Simulation summary

spinel Y2CdS4 (space group Fd-3m)
functional: DFT (LDA)
electron effective mass m*: 0.21 m₀